Computed values

MoO₂Cl₂ on zinc-blende ZnS(110) with one H₂S per top Zn, two thirds molecular and one third as SH + H, molecular adsorption, coverage 0.82 nm⁻² / r²SCAN+rVV10 (remark: not checked against measurements) / E_ads (negative for stable adsorption): -0.83 eV
amorphous 1:4:1 indium-gallium-zinc oxide, O atom (bonded to 1 In and 2 Ga; 3.96 Å from the defect) at interstitial H (charge +1; as a hydroxyl; nearest metals Ga at 2.5 Å, Ga at 2.6 Å, Ga at 2.6 Å, Ga at 3.1 Å and Ga at 3.2 Å) / HSE06 on r²SCAN geometries (remark: such values missed their lab check; a learned potential made the glass) / ¹⁷O QCC (C_Q): 4.62 MHz
reaction Mo(C₆H₆)(CO)₃* → Mo(cyclo[CCHCHCHCHCH])(CO)₃* + H* on CO-precovered Mo(110), CO density 9.1 nm⁻², supercell area of 1.75 nm² / RPBE//rev-vdW-DF2 (remark: the barrier may be too high, as the path starts above the reactants' lowest state) / transition-state energy relative to the adsorbed reactant: 3.12 eV
amorphous As₂Se₃ network, reaction Se-Se + H2 → Se-H + H-Se of one molecule with one Se-Se bond, at one typical 2.36 Å bond, attacked Se bonded to 1 Se and 1 As, leaving Se bonded to 1 Se and 1 As at 97° to the bond / PBE0-D3(BJ) on r²SCAN+rVV10 geometries (remark: a learned potential made the glass) / theoretical HOMO–LUMO gap at Γ of the initial molecule-free cell: 2.72 eV / theoretical zone-centre energy gap of the cell before the neighbouring molecule reacts: 2.70 eV / theoretical zone-center band gap of the transition-state supercell: 2.42 eV / theoretical cell bandgap at the Γ point after the reaction: 2.66 eV
SiF₃-NHSi(OH)₃ + F⁻ in water, first intermediate of Si-N bond cleavage (cluster model of silicon nitride), 3 further explicit waters, etchant at 1 mol/L, associative path; at this point: adduct / ωB97M-V/SMD//B3LYP-D4 / Si-N Wiberg bond order (bond to the leaving group): 0.77 / q_IAO(central Si): 2.00 e / partial charge on the leaving nitrogen from intrinsic atomic orbital analysis: -1.23 e
InP, P-on-In antisite defect, overall spin moment 0 μB when the defect charge is +2, 1 μB when it is +1 / DD-r²SCAN (remark: such values missed their lab check) / emission FWHM at 0 K for electron capture in charge state +2: 0.13 eV / photoluminescence linewidth at 0 K for recombination of a valence-band hole with the defect in charge state +1: 0.22 eV
cubic Y2O3 [Ia-3], Ca on Y's site next to N on O's site, charge +2, C1 symmetry / PBEsol at r²SCAN's lattice / bond length r(N–O) in the defect centre: 1.267 angstrom
Nb₂N [P-31m], vacancy-mediated Ca diffusion, on the Nb sublattice, in a pair with one Nb vacancy / RPBE on r²SCAN geometries (remark: not checked against measurements) / solute–vacancy binding enthalpy at 0 K (positive when the pair is bound): 0.33 eV
CuAu-type In₀.₅Ga₀.₅As, Si atom occupying an In lattice site adjacent to a Be atom occupying a Ga lattice site, In and Ga in alternate (001) planes (the real alloy is mostly random), charge 0, C1 symmetry, local vibrational mode: the 6th highest of 6 / DFT-r2SCAN / mode kinetic energy fraction on the defect Si: 0.70 / mode kinetic energy fraction on the defect Be: 0.12 / fraction of the mode's kinetic energy on an As atom 2.43 Å from the defect's Si (larger fraction of 2 such atoms): 0.05 / mode kinetic energy fraction on As at 2.43 Å from the defect Si atom (lower value of 2 such neighbors): 0.04 / fraction of the mode's kinetic energy on an As atom 2.42 Å from the defect's Si (larger fraction of 2 such atoms): 0.03 / mode kinetic energy fraction on As at 2.42 Å from the defect Si atom (lower value of 2 such neighbors): 0.03
Ti [P6₃/mmc], freestanding 2.9-nm-thick (10-11)-oriented thin film, 26 atomic layers thick, outermost Ti layer on each side 0.37 Å from the subsurface layer before relaxation / DFT-r2SCAN (remark: magnetic here, unlike the bulk, perhaps spuriously; functionals differ widely on its moments) / density of states at the Fermi level: 0.704 states/(eV atom)
AlN, vacant Al site adjacent to a Hf atom occupying an Al lattice site, charge -1, spin 1/2, about C1 symmetry, nucleus: Hf with 5 N at 1.93 to 2.54 Å, part of the defect, 4.3 Å from the atom with the most spin / PBEsol on HSE06 geometries (remark: the isotropic part lacks core polarization) / isotropic hyperfine coupling constant of ¹⁷⁷Hf: -0.22 MHz / ¹⁷⁷Hf anisotropic hyperfine parameter b (A∥ = a + 2b): 0.11 MHz
a-In-Zn-O (cation ratio In:Zn = 1:2), mean spectrum of 8 random O atoms, non-defective cell, melt-quench realization 5, spectrum broadened by 1 eV, photon energies calibrated using the experimental ZnO peak / r²SCAN with a full core hole (remark: such values missed their lab check; a learned potential made the glass) / oxygen K-edge XAS onset (0.25 Mb cross-section threshold): 531.54 eV / center of gravity of the O K-edge absorption from 528 to 548 eV: 538.39 eV / oxygen K-edge absorption peak energy (1st of 2 peaks): 533.8 eV / O K-edge absorption peak energy (2nd of 2 peaks): 537.9 eV
gaseous SrBr2, name: strontium dibromide / binary-encounter-Bethe (BEB) theory on G0W0 levels//ωB97X-D3(BJ) (remark: this method missed its lab check) / σ_max (total electron-impact ionization): 13.6 Å²
amorphous form of Ga₂O₃, Ga atom (bonded to 5 O at 1.86 to 2.15 Å), quenched sample no. 6, free of defects / HSE06 on r²SCAN geometries (remark: such values missed their lab check; a learned potential made the glass) / gallium-71 quadrupolar coupling C_Q: -21.3 MHz
the reaction Rh(acac)(CO)2* → Rh(CH3C(O)CHC(CH2)O)(CO)2* + H* on Rh(211) precovered with 7.3 CO per nm², 1.78 nm² cell, acac: acetylacetonate / r²SCAN+rVV10//rev-vdW-DF2 (remark: the same calculation in rev-vdW-DF2 missed its lab check on clean surfaces' barriers; the barrier may be too high, as the path starts above the reactants' lowest state; the slab's lower magnetic state isn't used; it binds differently on the clean surface) / ΔE_TS relative to the clean surface (gas-phase reference for both): 1.66 eV
Si₂N₂O [Cmc2₁], Al atom occupying a Si lattice site adjacent to an Al atom occupying a Si lattice site, charge +1, spin 3/2, about C1 symmetry, nucleus: Al with 1 O at 1.67 Å and 3 N at 1.79 to 1.89 Å, part of the defect, 1.88 Å from the atom with the most spin / DD-PBE0 on HSE06 geometries / aluminum-27 nuclear quadrupole coupling eQV_zz/h: -11.3 MHz / Voronoi spin population of the atom: -0.003 electrons
reaction CH2C(CH2)NC* → CH2CCH2* + CN* on Ni-terminated δ-Ni2Si(100) (axes b < a < c) precovered with 8.6 SiCl per nm², supercell area of 1.05 nm² / r²SCAN+rVV10//rev-vdW-DF2 (remark: the same calculation in rev-vdW-DF2 missed its lab check on clean surfaces' barriers; the layer has a lower arrangement that the search missed; the layer rearranges into a higher form than its reference, and a lower one may exist; it binds differently on the clean surface) / ΔE_TS relative to the clean surface (gas-phase reference for both): 3.73 eV
MgO [Fm-3m], Ni on Mg's site, net spin 0 μB at charge +2 and 1 μB at charge +1 / r²SCAN + one-dimensional multiphonon theory with HSE06 coupling (remark: other routes probably dominate; depends on where the coupling is taken; such values missed their lab check badly, and real capture can be far faster) / σ_p (direct multiphonon, 300 K, q = +1): 3.8e-24 cm²
Si [Fd-3m], Zn interstitial at the perfect screw dislocation, Burgers vector 1/2⟨110⟩, line along ⟨110⟩, core structure: glide set, reconstructed with a double period, one defect per 15.4 Å of line / DFT-r2SCAN / Zn nearest-neighbour distance at the dislocation core (q = 0): 2.33 angstrom / Löwdin atomic charge of Zn at the dislocation core (defect charge state 0): 1.12 e / core-centre distance of the minimum-energy site, charge 0: 0.6 angstrom / excess Voronoi volume of its most stable site in the clean dislocation core, for charge state 0: 2.9 %
the reaction SiH3CH3* → SiH2CH3* + H* on Si-terminated CoSi2(111) precovered with 2.7 Me-amd per nm², 1.49 nm² cell, Me-amd: N,N'-dimethylacetamidinate / r²SCAN+rVV10//rev-vdW-DF2 (remark: not checked against measurements; the layer rearranges into a lower form than its reference; an adsorbed state may be short-lived; the layer has a lower arrangement that the search missed) / reaction energy with each species adsorbed separately: -0.92 eV
ordered Hf₀.₅Zr₀.₅O₂ [Pc], N atom occupying an O lattice site adjacent to a La atom occupying a Zr lattice site, polar orthorhombic phase, Hf and Zr in alternate (001) planes, charge +2, at a 3-fold site of O, C1 symmetry, local vibrational mode: the only one / DFT-r2SCAN (remark: its lab check passed, but had no case like this) / harmonic vibrational frequency: 936 1/cm / harmonic wavenumber after ¹⁴N → ¹⁵N isotopic substitution at the defect N atom: 916 1/cm
otherwise bare InSb(110), reaction AsH3(g) + CH3* → AsH2* + CH4(g) (exchange with a surface group; the molecule's H atom bonds to the surface group's C atom, and the rest of the molecule stays on the surface) at a surface In atom, neighbouring Sb atom carrying H, lateral cell area 1.80 nm² / r²SCAN+rVV10 (remark: not checked against measurements) / E_a from the adsorbed state: 0.96 eV / E_TS relative to separated reactants: 0.38 eV / reverse barrier height with respect to the products in their adsorbed state: 1.54 eV
amorphous In-Ga-Zn oxide (In:Ga:Zn = 1:2:1), O atom (bonded to 2 Ga and 1 Zn; 3.67 Å from the defect) at an O vacancy with one H 3.9 Å away (charge -1; as H on metal; the missing O was bonded to 1 In, 2 Ga and 1 Zn; the metals nearest to the vacant site are Ga at 1.8 Å, In at 2.0 Å, In at 2.2 Å, Zn at 2.5 Å and In at 3.2 Å) / DFT-r2SCAN (remark: not checked against measurements; a learned potential made the glass; the structure isn't a minimum in HSE06; metals trap two of the electrons, and in HSE06 such forms are almost never as stable as charge +1; without the cell's charged background, about 0.2 eV higher per unit of positive charge; with the core hole its sign may differ) / initial-state O 1s binding energy relative to the average for oxygen in the defect-free film: -0.44 eV / initial-state ΔBE(O 1s) vs. the same atom without the defect: -0.27 eV
amorphous 5:1:6 indium-gallium-zinc oxide, Zn atom (bonded to 4 O at 1.95 to 1.98 Å), quenched sample no. 6, free of defects / DFT-r2SCAN (remark: such values missed their lab check; a learned potential made the glass) / C_Q (e²qQ/h) of ⁶⁷Zn: 8.0 MHz / EFG asymmetry parameter η: 0.86